DFT results

compound, case, theory, remark, "highest harmonic wavenumber of the defect's atoms, with the host held [cm-1]", Bader charge of that F [e]
F at an interstitial site in amorphous Ga-Zn oxide (Ga:Zn = 5:1 at. ratio), "charge -1, as a fluoride ion, with F bonded to Ga at 1.87 Å", r²SCAN, a learned potential made the glass, 461, -0.81
substitutional F on the O site in amorphous In-Ga-O (In:Ga = 3:1), "net charge +1, twofold-coordinated fluoride, Ga–F = 1.86 Å, In–F = 2.32 Å", r²SCAN, a learned potential made the glass, 459, -0.80